First-principles data

optB88-vdW predicts that the (0001) surface of BaPb3 (space group R-3m) (22.9 Å film) has an electronic density of states near the Fermi level (within about 0.2 eV) of 0.480 states/eV per atom.

HSE06 predicts that a (101)-oriented PdNiSn₄ surface (space group P4/mmm, No. 123) (film 11.0 angstroms in thickness) (remark: doubtful: it includes the strain energy of another functional's geometry) has a surface formation energy of 0.61 J/m2.

HSE06 gives a (010) film of Ta2NbAsP2 (about 15 Å thick ({10-10} on the underlying hexagonal axes), with V for the outermost Ta) a calculated E_gap of 0.00 eV.

PBEsol predicts that Na2HgF4 (space group C2/m) has a Θ_D (elastic) of 230.9 K.

TM gives a neutral Te vacancy (V_Te) (site 1 of 3) in Hg₆SSe₂Te₃ (space group P1, No. 1) (36-atom supercell, elemental reference states) (remark: doubtful: it includes the strain energy of another functional's geometry) a ΔE_f of 1.04 eV.

MGGAC gives InAl₃GaSb₅ (space group Cm, No. 8) a m_h* (harmonic average over directions) of 0.258 m₀ and a median energy of optical excitations of 4.278 eV.

SOGGA predicts that a (112̄0)-oriented Co₃PdNi₂ surface (space group P3m1, No. 156) (film 6.3 angstroms in thickness) (remark: doubtful: it includes the strain energy of another functional's geometry) has a surface formation energy of 2.53 J/m2.

PBEsol gives Co₅Ni₂ (space group C2/m, No. 12) a formation energy of 0.00 eV per atom.

rev-vdW-DF2 gives a Sr atom occupying a Ta lattice site (Sr_Ta) (site 3 of 3) in TaSe₂ (tantalum diselenide) (space group P6̄m2, No. 187) (1/16 substitution) an electronic density of states near the Fermi level (within about 0.4 eV) of 0.630 states/eV per atom.

PBEsol predicts that the (010) surface of Bi2S2Se (space group Immm) (13.8 Å film) has a surface formation energy of 0.24 J/m2.

PBEsol+DMFT gives a (110)-oriented Fe₂CoPtNi₂ surface (space group P4mm, No. 99) (film 3.6 angstroms in thickness) a max. long-lived d moment (PM state) of 2.739 μB and a largest unscreened (instantaneous) d-shell local moment of 2.888 μB.

DD-RSH-CAM gives an In atom occupying a Ge lattice site (In_Ge) (site 1 of 2) in LaGe₂TaO₈ (space group I4̄, No. 82) (1/4 substitution) (remark: doubtful) a calculated largest gap near E_F of 4.059 eV.

SevenNet-l3i5 (machine-learned potential) predicts that Sc₆Pd₂GaSn₃ (space group I4mm, No. 107) has an ω_max(Γ) of the simulation cell of 227.2 cm^-1 and a mixing energy relative to Sc₃PdGa₂ and Sc₃PdSn₂ in the P4/mmm structure of -3.424 meV per atom.

vdW-DF2 predicts that Co₄NiPtAl₆ (space group C2/m, No. 12) has an electronic density of states near the Fermi level (within about 0.4 eV) of 0.439 states/eV per atom, a degree of spin polarisation around E_F of 21.03 % and a maximum spin magnetic moment on a single atom of 0.572 μB.

r2SCAN gives Hf₂CSe MAX phase a calculated E_gap of 0.00 eV.

PBEsol predicts that Sr3Zn2Sn4 (space group C2/m) has a lowest zone-center optical phonon frequency (negative if imaginary) of 23.87 cm^-1.

r2SCAN gives a (001)-oriented pseudobrookite Sc₂TiO₅ surface (film 10.0 angstroms in thickness) a valence band maximum below the vacuum level of 7.67 eV.

TASK gives a neutral native I interstitial (Iᵢ) in TiI₂O₇ (space group Cmc2₁, No. 36) (40-atom simulation cell) (remark: doubtful) a total magnetization of the cell of 0.333 μB and a maximum spin magnetic moment on a single atom of 0.193 μB.

PBEsol gives a neutral Cr vacancy (V_Cr) in K₂Cr₂O₇ (potassium dichromate) (space group C2/c, No. 15) (44-atom supercell, elemental reference states) (remark: doubtful: the cell isn't fully relaxed) a ΔE_f of 14.44 eV.

r2SCAN predicts that a (001)-oriented Sc₃Zr₂Co₂ surface (space group C2/m, No. 12) (film 14.9 angstroms in thickness) has an electronic density of states near the Fermi level (within about 0.2 eV) of 1.244 states/eV per atom.

r²SCANh predicts that Ga substituting for Nb in Li3NbO4 (space group I-43m) (1 in 4) has a calculated largest gap near E_F of 3.462 eV, a calculated energy of the lowest unoccupied state relative to the highest occupied state of 1.772 eV, a total magnetization of the cell of 2 μB and a maximum spin magnetic moment on a single atom of 0.599 μB.

r2SCAN gives Ba₄Ti₃SnS₁₂ (space group I4mm, No. 107) (remark: doubtful: the cell and its end members may not have kept one structure) a mixing energy relative to BaTiS₃ and BaSnS₃ in the P4mm structure of 27.61 meV per atom.

vdW-DF-C09 predicts that neutral O in an interstitial position (Oᵢ) in PdPtGe (space group P4/nmm, No. 129) (24-atom simulation cell) has an electronic density of states near the Fermi level (within about 0.4 eV) of 0.224 states/eV per atom.

HSE06 predicts that a (100)-oriented Rh₅Ge₂Si surface (space group Pbam, No. 55) (film 13.4 angstroms in thickness) has a calculated E_gap of 0.00 eV.

r2SCAN predicts that the (100) surface of CdZn2O3 (space group I-4m2) (9.9 Å film) has a surface formation energy of 1.03 J/m2.

LDA gives a (100)-oriented Sc₂Ti₂Sn₂O surface (space group I4/mmm, No. 139) (film 6.2 angstroms in thickness) (remark: doubtful: it includes the strain energy of another functional's geometry) a surface formation energy of 1.68 J/m2.

r2SCAN gives a neutral Hf vacancy (V_Hf) in Hf₂CSb (space group P6₃/mmc, No. 194) (32-atom simulation cell) a mean outward relaxation of the nearest neighbours around the defect of 0.123 Å and a maximum atomic displacement in the host lattice of 0.123 Å.

HSE06 predicts that α-boron (space group R3̄m, No. 166) has a calculated largest gap near E_F of 2.049 eV and a calculated energy of the lowest unoccupied state relative to the highest occupied state of 2.049 eV. Experiment gives B (phase not stated) a band gap of 1.55 eV (298 K).

PBEsol gives La4Sn2O (space group I4/mmm) a bulk modulus B_0 of 65 GPa.

r2SCAN predicts that NiMn (space group P2/m, No. 10) (remark: doubtful: it relaxed to a cell whose proportions differ from the given one's by over 8%) has an electronic density of states near the Fermi level (within about 0.4 eV) of 0.542 states/eV per atom, a degree of spin polarisation around E_F of -37.59 % and a maximum spin magnetic moment on a single atom of 3.750 μB.

HSE06 predicts that neutral antisite Cd on the Zn sublattice (Cd_Zn) (site 3 of 6) in CdZn₆Se₇ (space group R3m, No. 160) (42-atom simulation cell) has a calculated largest gap near E_F of 1.964 eV and a calculated energy of the lowest unoccupied state relative to the highest occupied state of 1.964 eV.

HSE06 gives a Cu atom occupying a Pt lattice site (Cu_Pt) (4-fold site) in Y₂Pt₃AuAl₄ (space group P4̄m2, No. 115) (1/12 substitution) an energy of substitution of 1.61 eV.